Computed values

Calculations on W on Cu's site in amorphous Cu50Zr50 (mean over sites) with DFT (r2SCAN) (remark: not checked against measurements; a learned potential made the glass; only 1 site gave a value; sites were chosen for an easy hop of the host's atom) yield an energy barrier for hopping into an adjacent Cu vacancy of 0.28 eV.